1. anatase (O2Ti), Zr interstitial (Zr_i), in the energetically most favorable arrangement on its migration route: HSE06 hybrid DFT (remark: not checked against measurements) charge-state +4 relaxation volume, Fermi level pinned to the valence band edge 26.3 Å^3, Ω_rel for q = +4 with EF at the conduction-band minimum 25.4 Å^3